DFT results

Ag2 Cl4 Li1 Na1 in Pmm2 was studied in DFT-PBEsol, where its mean bond length at the Li site for 6-fold coordination equals 2.663 angstrom.